## KTa$_{2}$Se$_{4}$ [P-6m2, No. 187]
PBE results
formation energy: -1.0 eV/atom

## BaNH [Ibam, No. 72], (3 1 0) facet
r²SCAN+rVV10 results
remark: perhaps lowered by a distortion
surface energy: 0.3 J/m2

## Ca$_{26}$MgO$_{27}$ [Fm-3m, No. 225]
a fit to the RPA's screening (on r²SCAN's bands) results
inverse range of the screening: 1.41 Å⁻¹

## PbCuBr3 [Cmcm]
r²SCAN+rVV10 results
volume: 27 Å³/atom

## Si: silicon with 1 As and 1 C added, and 3 Si removed, structure d05191
r2SCAN results
energy from the start: -0.55 eV

## Pt$_{3}$Ag/Rh/Pt(111) surface
VASP (RPBE) results
lowest exchange energy with the second layer: 0.40 eV
overpotential of oxygen reduction: 0.731 V
overpotential of hydrogen evolution: 0.12 V
dissolution potential: 1.14 V

## Ba2ThC6 [Cmmm], (010) surface
r²SCAN+rVV10 results
work function: 2.2 eV

## Tl2AlSe2Br [I-4m2]
HSE06 results
theoretical band gap: 1.8 eV

## α-PtO$_{2}$ [P6$_{3}$mc, No. 186]
r²SCAN+D4 results
volume: 12 Å³/atom

## Er$_{2}$RhIrGa$_{4}$ [Amm2, No. 38]
r2SCAN results
remark: 4f moments left out
magnetic moment: 0.0 μB/atom

## Tl2HgSnTe4 (thallium mercury tin telluride) [I-42m, no. 121]
r²SCAN+rVV10 results
magnetic moment: 0.0 μB/atom

## NaLaSiSe$_{4}$ [Ama2, No. 40]
r²SCAN+rVV10 results
density: 4.63 g/cm³
energy above competing phases: -9 meV/atom
cohesive energy: 4.41 eV/atom